First-principles data

Compound	Case	Method	Remark	Lattice thermal conductivity κL at 300 K including only the force-constant perturbation of the defect [W/m-K]
α-Al2O3	Ge_Al defect, charge state -3, off-center Ge, free-carrier scattering neglected, defect concentration 1×10²⁰ cm⁻³, directionally averaged	r²SCAN + T-matrix and Boltzmann transport	this method missed its lab check on dopants that give free carriers; the defect's scattering is probably a little low; may not be converged in the phonon mesh	23.9